Calculated properties

Crystal & Space group & Case & Functional & Remark & Result \\
\hline
perovskite (SrTiO3)_4 containing 1 substitutional Hf at Ti positions & - & (001) layer strained to match SrVO3 in plane, space group P4, pseudocubic setting with a ≤ b & DFT-PBEsol & the same calculation in PBEsol on the r2SCAN+rVV10 structure missed its lab check; for one orientation of the dopants & optical dielectric constant along the a axis 5.67; high-frequency dielectric constant along b 5.67; electronic (ion-clamped) permittivity along c 5.28 \\
*CH3NH → *CH2NH + *H on Al3Ta(110) (Al-terminated) & - & - & harmonic transition-state theory on r2SCAN+rVV10//rev-vdW-DF2 & the same calculation in rev-vdW-DF2 missed its lab check on barriers & base-10 logarithm of the forward reaction rate constant in s⁻¹ at 200 °C -6.4; base-10 logarithm of the forward reaction rate constant in s⁻¹ at 300 °C -3.1; base-10 logarithm of the forward reaction rate constant in s⁻¹ at 400 °C -0.8; log10 kb (s⁻¹ per site, unit coverages) at 300 °C 7.8 \\
Al3 Ni5 & Cmmm & jump of one host Ni atom into a neighboring Ni vacancy, 2.64 Å hop from the 4e to the 4h Wyckoff position of Ni, fractional displacement (0.03, -0.25, 0.5), in the a < b setting & PBEsol + a wind-force scattering model & the same calculation in r2SCAN missed its lab check; its sign is often wrong in transition metals & electromigration wind-force coefficient K, Z*_wind × ρ, with j parallel to the jump vector (negative = force in the direction of electron flow) -52 μΩ·cm \\
bare monoclinic-phase ZrO2 (-111) substrate & - & surface Zr atom (bonded to 6 O, and to F of the adsorbate; 1.2 Å below the adsorbate-free surface's top heavy atom) beside reacted F2 (split into 2 × F (on Zr)), coverage = 0.75/nm2 & r2SCAN ΔSCF on r2SCAN+rVV10 geometries & its lab check passed, but had no case like this; its calibration, in a metal, may not carry over; other products may be lower; less sure for a transition metal in a compound & BE(Zr 3d5/2) relative to E_vac of the surface prior to adsorption (single-line experimental calibration) 187.11 eV \\